PET-OMat-S (machine-learned potential) run on HgIrLi2 (I4/mmm) finished: elastic constant C44 = 42.90 GPa, Poisson's ratio (Hill average) = 0.316
PBEsol run on Sc-Co-Pd compound Sc5Co4Pd (P4/mmm), -2% biaxial strain in the (001) plane finished: volume = 14.7 Å³/atom
HSE06 run on ordered SnSe0.75Te0.25, atomically thin sheet, +1.5% biaxial strain in its plane finished: mean electron mass = 0.17 m_e
PBEsol run on GaInLi2Se2Te2 (C2) finished: transverse speed of sound in a polycrystal = 1.698 km/s, elastic Debye temperature = 187.3 K
PBEsol run on Co-Ni-Cu compound Co3NiCu2 (P4mm) finished: net moment = 0.89 μB/atom
PET-OMat-S (machine-learned potential) run on Rh2CuNiAl2 (Fmm2) finished: volume = 15.6 Å³/atom
PBEsol run on tungsten bronze K2LaNb5O15, -2.4% biaxial strain in the (001) plane (remark: without LO-TO splitting) finished: top optical phonon = 956 cm-1
optB88-vdW run on Mn-Pt compound MnPt (Pmma) finished: net moment = 0.00 μB/atom
PBEsol run on CaO6PPd (P312) finished: elastic constant C44 = 50.38 GPa, Poisson's ratio (Hill average) = 0.289, longitudinal speed of sound in a polycrystal = 6.857 km/s, transverse speed of sound in a polycrystal = 3.738 km/s, elastic Debye temperature = 552.6 K
HSE06 run on cobalt copper oxide CoCuO4 (I4_1md), at 12 GPa finished: density of states within about 0.4 eV of the Fermi level = 0.074 states/eV per atom, spin polarisation near the Fermi level = 64.60 %, largest spin moment on one atom = 0.897 μB
HSEsol run on tungsten palladium telluride WPd5Te (P4/mmm) finished: theoretical band gap = 0.00 eV
HSE06 run on manganese aluminum boride Mn3Al2B2 (Cmmm), spins alternating (100) planes finished: theoretical band gap = 0.00 eV
HSE06 run on α-Fe2O3 (R-3c), at 5 GPa (remark: doubtful: the result may owe much to the strain of another method's geometry) finished: largest spin moment on one atom = 1.000 μB; vs experimental value: Fe2O3 (α, corundum, R-3c) at ambient pressure: ordered moment 5 μB (for Fe)
LDA run on Ag2CaGeO4 (I222), on the lattice of SrAg2GeO4 finished: density of states within about 0.2 eV of the Fermi level = 0.057 states/eV per atom
evGW0@r2SCAN run on triclinic CaGe2O5 finished: theoretical band gap = 5.44 eV
r2SCAN run on B2GaInP4 (P1) finished: volume = 16.7 Å³/atom
PBEsol run on AlBa2GaH2Sn2 (P3m1) finished: theoretical smallest direct gap = 0.564 eV
HSE06 run on aluminum bismuth sulfide AlBiS (Pnma) finished: theoretical band gap = 0.00 eV
r2SCAN run on manganese nickel silicide MnNiSi (P6_3/mmc), at 3 GPa (remark: doubtful) finished: volume = 11.7 Å³/atom
LDA run on aluminum indium telluride AlInTe3 (R3m) finished: energy of formation = -0.30 eV/atom
r2SCAN run on BiHg2O6Sb (R-3) finished: onset of strong absorption (10 per μm) = 2.351 eV, reflectance at 589 nm = 23.70 %, refractive index at 589 nm = 2.897, refractive index at 193 nm = 2.127, extinction coefficient at 193 nm = 1.129
PET-OMat-S (machine-learned potential) run on Mg-Mn-Rh compound MgMn2Rh3 (P4/mmm) finished: elastic constant C44 = 85.68 GPa, Poisson's ratio (Hill average) = 0.291, longitudinal speed of sound in a polycrystal = 5.224 km/s, transverse speed of sound in a polycrystal = 2.837 km/s, elastic Debye temperature = 388.5 K
rMS-RPBEl run on Pd-Ni-In-Bi compound PdNiInBi (P4mm) finished: theoretical band gap = 0.00 eV
SevenNet-0 (machine-learned potential) run on aluminum tin oxide AlSnO3 (P-31m) finished: volume = 14.3 Å³/atom